Calculated properties

BaBi2Mn2 (space group P21/m, No. 11) | SevenNet-l3i5 (machine-learned potential) (remark: not the ground state; doubtful: it relaxed to a cell whose proportions differ from the given one's by over 8%) | average volume per atom 29.4 Å³ per atom
Ag4Cu3Al (space group R3m) | DFT-r2SCAN | average volume per atom 15.0 Å³ per atom
GaAlSb2 (space group Cm) | SevenNet-0 (machine-learned potential) | average volume per atom 30.2 Å³ per atom
CaCoO5Te (space group C2/c, No. 15) | PET-OMat-S (machine-learned potential) | average volume per atom 13.5 Å³ per atom
AgO4VZn (space group I-4, No. 82) | PET-OMat-S (machine-learned potential) | average volume per atom 16.0 Å³ per atom
CdO4Se (space group Pmn21, No. 31) | DFT-r2SCAN | average volume per atom 13.6 Å³ per atom
HfNb2Sb (space group Cmcm, No. 63) | PET-MAD-S 1.6 (machine-learned potential) | average volume per atom 20.0 Å³ per atom
AlCaGa5Ir (space group P4mm, No. 99) | DFT-r2SCAN | average volume per atom 18.9 Å³ per atom